Calculated properties

a-InGaZnO4 at a low density of 5.53 g/cm³, O atom (bonded to 1 In, 1 Ga and 1 Zn; 2.68 Å from the defect) at an O vacancy holding one H (charge -1; as H on metal; the missing O was bonded to 1 In, 1 Ga and 2 Zn; nearest metals Ga at 1.9 Å, Zn at 2.0 Å, In at 2.2 Å, Zn at 2.7 Å and Ga at 3.5 Å) by HSE06 on r2SCAN geometries (remark: such values missed their lab check; a learned potential made the glass; it may ionize in a larger cell; metals trap two of the electrons, and in HSE06 such forms are almost never as stable as charge +1) → C_Q (e²qQ/h) of ¹⁷O 5.92 MHz
amorphous In-Ga-Zn-O (In:Ga:Zn = 1:2:1), O atom (bonded to 2 In and 1 Ga; 3.90 Å from the defect) at interstitial H (charge -1; as a hydroxyl; nearest metals Ga at 2.3 Å, Zn at 2.3 Å, In at 2.6 Å, Ga at 2.8 Å and Ga at 3.0 Å) by r2SCAN meta-GGA (remark: such values missed their lab check; a learned potential made the glass; it may ionize in a larger cell; metals trap two of the electrons, and in HSE06 such forms are almost never as stable as charge +1) → C_Q (e²qQ/h) of ¹⁷O 5.03 MHz, quadrupolar asymmetry parameter η_Q 0.63